Within r2SCAN+rVV10, the short-circuited TiN(111)/wz-Al0.67Sc0.33N(0001)/TiN(111) heterostructure with each electrode terminated by its Ti plane (8 cation planes thick, ordered alloy with zigzag chains of the rarer cation, rock-salt TiN strained to fit the film, abrupt single-domain model, polarized from bottom to top, with one N vacancy in the outermost layer at the top interface, one per 55 Å², neutral cell, planes counted from the interface that the polarization points away from) (remark: not checked against measurements; the electrode is strained by up to 5.6%) is found to have a ΔE_band relative to EF at cation plane no. 1 (defective − defect-free) of -0.03 eV, a ΔE_band relative to EF at cation plane no. 2 (defective − defect-free) of -0.09 eV, a ΔE_band relative to EF at cation plane no. 3 (defective − defect-free) of -0.15 eV, a ΔE_band relative to EF at cation plane no. 4 (defective − defect-free) of -0.24 eV, a ΔE_band relative to EF at cation plane no. 5 (defective − defect-free) of -0.34 eV and a ΔE_band relative to EF at cation plane no. 6 (defective − defect-free) of -0.40 eV. Within DFT-HSE06, near-interface Ti_Ga in an a-Al2O3/a-InGa3Zn2O8 stack (0.4 Å into the amorphous InGa3Zn2O8 from interface 1, at a site bonded to 4 O, Fermi level at the VBM of amorphous InGa3Zn2O8, against hcp Ti and α-Ga) (remark: one site in one model; a hybrid's energy for a metal is a doubtful reference; not checked against measurements) is found to have a defect formation energy in charge state +1 of -6.27 eV and a defect formation energy in charge state 0 of -2.62 eV. Within r2SCAN on r2SCAN+rVV10 geometries, a Si atom (bonded to O and 3 C) of intact adsorbed SiMe3(OMe) on bare anatase TiO2(101) (coverage 0.86 per nm²) is found to have a ground-state QTAIM charge of Si of 2.89 e, a Si Bader charge (core-hole state, incl. hole charge) of 2.16 e and a change in adsorbate Bader electron population from the ground state to the core-hole state (overestimates electron transfer) of 0.09. Within r2SCAN+rVV10, a 2-atom Pd cluster on the bare GaAs(110) surface (most favorable lying-down configuration) (remark: an atom lies within the surface) is found to have a d_min(Pd-Pd) in the cluster of 2.84 Å, a nearest-neighbor distance to a surface Ga atom of 2.41 Å, an overall charge state of the cluster from Bader charge analysis of -0.62 e, a Hirshfeld net spin population N↑ − N↓ of the cluster of 0.0 μ_B and a cluster–substrate binding energy excluding the relaxation of the detached cluster (positive = bound) of 6.49 eV. Interstitial Ir in α-Al2O3 (space group R-3c) (charge +2, spin 1/2, about Ci symmetry, nucleus: Ir with 6 O at 2.03 to 2.22 Å and 2 Al at 2.29 Å, part of the defect and with the most spin) was studied in DD-PBE0 on HSE06 geometries (remark: transition-metal guests' couplings missed their lab check; the orbital term is left out, and may be large; the isotropic part lacks core polarization), where its anisotropic ¹⁹³Ir hyperfine constant b (A∥ = a + 2b) equals 17.5 MHz. Interstitial F in Ni2Al3 (space group P-3m1) (having pushed one Ni off its site) was studied in RPBE (remark: not checked against measurements; a lower pair with a displaced host atom isn't counted), where its ΔEf relative to the most stable F site (Ni-rich limit set by E_f = 0 for a native defect) equals 0.00 eV, its ΔEf relative to the most stable F site (Al-rich limit set by E_f = 0 for a native defect) equals 0.64 eV and its E_f − E_f,min for F sites at mid-range chemical potentials equals 0.20 eV. Within DFT-r2SCAN, Ni migration by the interstitial mechanism in CaF2 (space group Fm-3m) (path: the lowest for long-range travel, charge +2) (remark: a rival form or path lies close; not checked against measurements) is found to have a migration volume (positive if pressure raises the barrier) of 12.5 Å³. Within DFT-HSE06, Ge-site W in rutile germanium dioxide (space group P42/mnm, No. 136) (charge +1, spin 1/2, about D2h symmetry, nucleus: O with 3 Ge at 1.87 to 1.91 Å, 4.42 Å from the atom with the most spin, mean of 8 alike) is found to have a ¹⁷O Fermi contact term of -0.99 MHz, a ¹⁷O dipolar hyperfine coupling T (A∥ = a_iso + 2T) of -0.40 MHz, a quadrupolar coupling constant χ of oxygen-17 of 8.03 MHz, a η of 0.07, a local spin population from Voronoi analysis of 0.002 electrons and an atomic p spin population ρp (PAW sphere) of 0.001 electrons. Si at an Cu site in a-Cu50Zr50 (sample mean, one value per site) was studied in DFT-r2SCAN (remark: this method missed its lab check; a learned potential made the glass; only 1 site gave a value; sites were chosen for an easy hop of the host's atom), where its activation energy offset from copper self-diffusion by vacancy hopping (migration energy difference minus vacancy binding energy) equals 0.11 eV. One HCl molecule in GeSe2 in non-crystalline form was studied in rev-vdW-DF2 on r2SCAN+rVV10 geometries (remark: not checked against measurements; a learned potential made the glass; in some cells the gas only turns or shifts at the saddle, or the barrier is only a lower bound for its path, or a lower path may be missing, or the top is approximate, as no saddle converged, or one of the path's saddles is unconfirmed, so the barrier may be too low), where its median of ETS − E_gas for permeation over 5 cells (TS: highest point of the easiest path through the glass, gas: free-gas reference state) equals 0.50 eV. Within HISS, an O vacancy near the interfaces of ZrO2 over SiO2 on Si(001) (0.4 Å on the a-SiO2 side of interface 3, the second one between SiO2 and ZrO2, at a site bonded to 1 Si + 2 Zr) (remark: one site in one model; one charge is only metastable; not converged with the cell's size; the same calculation in HSE06 missed its lab check) is found to have a Fermi energy relative to the Si VBM at which charge states +1 and 0 are equally stable of -0.82 eV. The Li–Mg complex (Li_Zn–Mg_Zn) in IGZO (space group P2/m, No. 10) (Ga and Zn ordered in rows, charge 0, spin 1/2, about C1 symmetry, nucleus: Mg with 5 O at 1.97 to 2.17 Å, part of the defect, 4.1 Å from the atom with the most spin) was studied in DD-PBE0 on HSE06 geometries (remark: the isotropic part lacks core polarization), where its isotropic HFCC of magnesium-25 equals 0.14 MHz and its axial component b of the ²⁵Mg hyperfine tensor (A∥ = A_iso + 2b) equals -0.07 MHz. An O atom (bonded to 1 Ga and 2 Zn; 3.71 Å from the defect) at interstitial H (charge -1; as a hydroxyl; nearest metals Zn at 2.3 Å, Zn at 2.5 Å, Ga at 2.6 Å, Ga at 2.6 Å and Zn at 2.7 Å) in amorphous 1:3:6 indium-gallium-zinc oxide was studied in HSE06 on r2SCAN geometries (remark: such values missed their lab check; a learned potential made the glass; it may ionize in a larger cell; metals trap two of the electrons, and in HSE06 such forms are almost never as stable as charge +1), where its ¹⁷O QCC (C_Q) equals 5.32 MHz. Ti diffusion along the coincidence interface of Cu(111) with β-Si3N4(0001) (matched at 9:1 surface cells, rotated by 0°, Si3N4 strained by -0.3% and -0.3%) was studied in DFT-r2SCAN (remark: this method missed its lab check; an idealized interface; may depend on the cell's width), where its migration energy of the Ti interstitial or interstitialcy along [-101] equals 1.55 eV and its migration energy of the Ti interstitial or interstitialcy along [1-21] equals 1.55 eV. Within r2SCAN + harmonic transition-state theory, interstitial B diffusion in dinickel silicide (space group Pnma, No. 62) (fastest direction: [010]) (remark: not checked against measurements; most of the impurity would be trapped at vacancies, so a measured diffusivity would be lower; reaching this path from the most stable site may cost more) is found to have a common logarithm of the diffusion constant in m² s⁻¹ at 100 °C of -13.6, a common logarithm of the diffusion constant in m² s⁻¹ at 400 °C of -10.6, a common logarithm of the diffusion constant in m² s⁻¹ at 800 °C of -9.2, an apparent activation energy of the diffusion coefficient at 400 °C of 0.50 eV and a log₁₀ of the diffusivity prefactor in m²/s at 400 °C of -6.8. Within DFT-r2SCAN, an O atom (bonded to 1 Ga and 3 Zn; 3.78 Å from the defect) at interstitial H (charge +1; as a hydroxyl; nearest metals Zn at 2.4 Å, Zn at 2.6 Å, Zn at 3.1 Å, Ga at 3.1 Å and Zn at 3.1 Å) in amorphous gallium-zinc oxide (1:5 Ga:Zn) (remark: not checked against measurements; a learned potential made the glass; without the cell's charged background, about 0.2 eV higher per unit of positive charge; with the core hole its sign may differ) is found to have an initial-state O 1s core-level binding energy shift relative to the O average in the defect-free film of 0.54 eV and an initial-state oxygen 1s core-electron binding energy minus that of the same atom without the defect of 0.13 eV.